Simulation summary

free film of anatase (I41/amd) TiO2, with water at a chemical potential of -1.0 eV from a free molecule's energy at 0 K, from bulk and surface energies alone; r2SCAN on r2SCAN+rVV10 geometries (remark: the same calculation in r2SCAN+rVV10 missed its lab check; probably wrong, as the bulk phases come out in the wrong order; rough under about 2 nm); thickness above which it is more stable than the rutile (P42/mnm) phase (at that phase's density): 0.56 nm